{"compound": "Cu₂ZrIn", "space_group": "Fm3̄m, No. 225", "method": "r²SCAN", "phonon frequency ω of the mode with the highest Raman intensity [1/cm]": 132}
{"compound": "InSbSe", "space_group": "Cm", "method": "r²SCAN+rVV10 and r²SCAN", "phonon frequency ω of the mode with the highest Raman intensity [1/cm]": 111, "percentage contribution of the strongest mode to the total integrated Raman intensity": 28, "Raman scattering efficiency of the most intense mode [×10⁻⁹ per cm per sr]": 24000, "combined scattering efficiency of all Raman-active modes [×10⁻⁹ per cm per sr]": 87000, "mean optical dielectric constant": 12.03}
{"compound": "Sc4Zr3O12", "space_group": "P1", "method": "r²SCAN", "phonon frequency ω of the mode with the highest Raman intensity [1/cm]": 493, "percentage contribution of the strongest mode to the total integrated Raman intensity": 5, "Raman scattering efficiency of the most intense mode [×10⁻⁹ per cm per sr]": 27, "combined scattering efficiency of all Raman-active modes [×10⁻⁹ per cm per sr]": 610, "mean optical dielectric constant": 4.61}
{"compound": "BaSr₁₁Al₄O₁₆F₄", "space_group": "P422, No. 89", "method": "r²SCAN", "phonon frequency ω of the mode with the highest Raman intensity [1/cm]": 687, "percentage contribution of the strongest mode to the total integrated Raman intensity": 24, "Raman scattering efficiency of the most intense mode [×10⁻⁹ per cm per sr]": 13, "combined scattering efficiency of all Raman-active modes [×10⁻⁹ per cm per sr]": 56, "mean optical dielectric constant": 3.22}
{"compound": "IrSn2", "space_group": "Fm-3m", "method": "r²SCAN", "phonon frequency ω of the mode with the highest Raman intensity [1/cm]": 148}
{"compound": "TbCoO₃", "space_group": "Pnma, No. 62", "method": "r²SCAN+U and r²SCAN", "phonon frequency ω of the mode with the highest Raman intensity [1/cm]": 348, "percentage contribution of the strongest mode to the total integrated Raman intensity": 19, "Raman scattering efficiency of the most intense mode [×10⁻⁹ per cm per sr]": 320, "combined scattering efficiency of all Raman-active modes [×10⁻⁹ per cm per sr]": 1700, "mean optical dielectric constant": 6.52}
{"compound": "ScSbO₃", "space_group": "R3m, No. 160", "method": "r²SCAN", "phonon frequency ω of the mode with the highest Raman intensity [1/cm]": 429, "percentage contribution of the strongest mode to the total integrated Raman intensity": 21, "Raman scattering efficiency of the most intense mode [×10⁻⁹ per cm per sr]": 190, "combined scattering efficiency of all Raman-active modes [×10⁻⁹ per cm per sr]": 910, "mean optical dielectric constant": 4.36}
{"compound": "ZnS", "space_group": "P3m1, No. 156", "method": "r²SCAN", "phonon frequency ω of the mode with the highest Raman intensity [1/cm]": 275, "percentage contribution of the strongest mode to the total integrated Raman intensity": 24, "Raman scattering efficiency of the most intense mode [×10⁻⁹ per cm per sr]": 9.3, "combined scattering efficiency of all Raman-active modes [×10⁻⁹ per cm per sr]": 39, "mean optical dielectric constant": 5.42, "experimental value": "ZnS (phase not stated): electronic permittivity 5.2 (optical dielectric constant)"}
{"compound": "chalcopyrite ZnSiP₂", "space_group": "I4̄2d, No. 122", "method": "r²SCAN", "phonon frequency ω of the mode with the highest Raman intensity [1/cm]": 188, "percentage contribution of the strongest mode to the total integrated Raman intensity": 38, "Raman scattering efficiency of the most intense mode [×10⁻⁹ per cm per sr]": 530, "combined scattering efficiency of all Raman-active modes [×10⁻⁹ per cm per sr]": 1400, "mean optical dielectric constant": 9.49, "experimental value": "electronic permittivity 9.68 (along c, 300 K, infrared reflectivity)"}
{"compound": "AuPS₄", "space_group": "P1̄, No. 2", "method": "r²SCAN+rVV10 and r²SCAN", "phonon frequency ω of the mode with the highest Raman intensity [1/cm]": 345, "percentage contribution of the strongest mode to the total integrated Raman intensity": 31, "Raman scattering efficiency of the most intense mode [×10⁻⁹ per cm per sr]": 5000, "combined scattering efficiency of all Raman-active modes [×10⁻⁹ per cm per sr]": 16000, "mean optical dielectric constant": 5.58}
{"compound": "Ag₂PdP₂O₇", "space_group": "C2/c, No. 15", "method": "r²SCAN", "phonon frequency ω of the mode with the highest Raman intensity [1/cm]": 371, "percentage contribution of the strongest mode to the total integrated Raman intensity": 23, "Raman scattering efficiency of the most intense mode [×10⁻⁹ per cm per sr]": 1200, "combined scattering efficiency of all Raman-active modes [×10⁻⁹ per cm per sr]": 5100, "mean optical dielectric constant": 3.78}
{"compound": "Na3AsS3", "space_group": "P213", "method": "r²SCAN", "phonon frequency ω of the mode with the highest Raman intensity [1/cm]": 364, "percentage contribution of the strongest mode to the total integrated Raman intensity": 44, "Raman scattering efficiency of the most intense mode [×10⁻⁹ per cm per sr]": 1200, "combined scattering efficiency of all Raman-active modes [×10⁻⁹ per cm per sr]": 2700, "mean optical dielectric constant": 4.15}